Simulation summary

At the a learned potential (on structures that it relaxed and DFT didn't) level, LiNbO3-type magnesium metatitanate (ion: O, by: vacancy, directions: 1) shows an activation energy for O vacancy hopping (machine-learned force field) of 0.98 eV.